We ran r²SCAN on InTi3N2 in #194 and found that its absorption of a small sphere in water (400 to 700 nm) is 17 μm²/μm³ and its absorption of a small sphere in water (700 to 1350 nm) is 4.1 μm²/μm³.

When C5H3CdN5O2 in #14 is calculated with r2SCAN+rVV10, the formation energy is -0.2 eV/atom.

We ran r2SCAN+rVV10 on C15H10F3N5O2 in #2 and found that its hole mass (along a) is 2.1 m_e.

When NaYbCu2F8 in #97 is calculated with r2SCAN+U, the other spins edge below the valence band top is 0.76 eV and the other spins edge above the conduction band bottom is 1.61 eV.

When BaSrAuO3 in C2/m is calculated with r²SCAN, the mean Bader basin volume (Ba) is 23.6 Å³, the mean Bader basin volume (Sr) is 16.9 Å³, the mean Bader basin volume (Au) is 19.5 Å³ and the mean Bader basin volume (O) is 14.4 Å³.

We ran r2SCAN+rVV10 shifted to the HSE06 gap on KBaYBr6 in #163 and found that its onset of direct absorption at 1 per μm is 5.64 eV, its calculated onset above band gap is 0.15 eV, its onset of direct absorption at 10 per μm is 5.70 eV, its direct absorption at 589 nm is 0.00 per μm and its efficiency of an ideal solar cell 0.5 μm thick by direct absorption is 0.0 %.

We ran HSE06 on MoSe6ICl6 in #2 and found that its calculated band gap is 0.9 eV.

When Co3ZnAl4 in #123 is calculated with r²SCAN, the shear modulus is 92.3 GPa, the Young's modulus is 229 GPa, the Poisson ratio is 0.24, the density is 5.94 g/cm³, the hydrostatic bulk modulus is 147 GPa and the universal anisotropy index is 0.81.

When SrCaRu2O8 in #164 is calculated with r²SCAN, the electrons per atom (filled shells, Ru 4d) is 5.4, the band centre from the valence band top (filled shells, Ru 4d) is -5.80 eV, the electrons per atom (filled shells, O 2p) is 4.8 and the band centre from the valence band top (filled shells, O 2p) is -3.87 eV.

We ran r²SCAN on CdHfSiO5 in C2/c and found that its mean Bader basin volume (Cd) is 15.6 Å³, its mean Bader basin volume (Hf) is 9.8 Å³, its mean Bader basin volume (Si) is 2.8 Å³ and its mean Bader basin volume (O) is 14.6 Å³.

We ran r²SCAN on Ba8Ag2Ga in Cm and found that its volume is 50 Å³/atom.

We ran HSE06 on Sc2SeI2 in #166 and found that its calculated band gap with spin-orbit coupling is 0.00 eV.

When CaMg5Sb4 in P-3m1 is calculated with r2SCAN+rVV10, the gap slope with pressure is -10.0 meV/GPa, the calculated gap slope with log volume is 0.46 eV, the calculated least direct gap slope with log volume is -1.32 eV and the hydrostatic bulk modulus is 45.9 GPa.

When NiAu2Bi4 in #166 is calculated with r2SCAN+rVV10, the resistivity times mean free path along worst axis is 12.3 ×10⁻¹⁶ Ω m².

When La4Pd12Ge in Im-3m is calculated with r²SCAN, the unscreened plasma energy of free electrons is 3.34 eV, the lowest plasmon is 10.43 eV, the sunlight absorbed by an opaque piece is 51 %, the daylight through a 10 nm film is 26 % and the mean interband ε2 from 800 to 2500 nm is 23.

We ran r²SCAN on MgAu6Zn8 in #148 and found that its states at the Fermi level is 0.32 per eV per atom.

We ran r2SCAN+U shifted to the HSE06 gap on Cr4OF11 in #1 and found that its refractive index at 589 nm (at 49° from a) is 1.67, its refractive index at 589 nm (at 33° from c) is 1.67 and its refractive index at 589 nm (at 42° from b) is 2.10.

When La3GeN in #127 is calculated with r2SCAN+rVV10, the field gradient Vzz (Ge) is 6.94 ×10²¹ V/m², the field gradient's asymmetry (Ge) is 0.14, the quadrupole coupling size (Ge) is 32.9 MHz, the highest NQR line (Ge) is 5.48 MHz, the field gradient Vzz (N) is 0.88 ×10²¹ V/m² and the field gradient's asymmetry (N) is 0.00.

We ran r²SCAN on CaCuAl in Pnma and found that its formation energy is -0.3 eV/atom.

When SrAu3Sc4O12 in #204 is calculated with r²SCAN, the magnetisation is 0.048 T and the spin polarisation at Fermi level is -79 %.

When NdNiIn in #189 is calculated with r²SCAN, the elastic constant (C11) is 116 GPa, the elastic constant (C12) is 61.9 GPa, the elastic constant (C13) is 76.4 GPa, the elastic constant (C33) is 97.2 GPa and the elastic constant (C44) is 45.6 GPa.

When Sr5CaAg6 in #71 is calculated with r²SCAN, the mean Bader basin volume (Sr) is 21.3 Å³, the mean Bader basin volume (Ca) is 15.9 Å³ and the mean Bader basin volume (Ag) is 37.3 Å³.

We ran r2SCAN shifted to the HSE06 gap on GeNb2O6 in #9 and found that its calculated onset above band gap is 0.06 eV, its onset of direct absorption at 10 per μm is 3.03 eV, its direct absorption at 589 nm is 0.00 per μm and its efficiency of an ideal solar cell 0.5 μm thick by direct absorption is 7.6 %.

We ran r²SCAN on Ba2Pd6SbP in #166 and found that its permittivity at 633 nm (ε1) is 1.8 and its permittivity at 633 nm (ε2) is 15.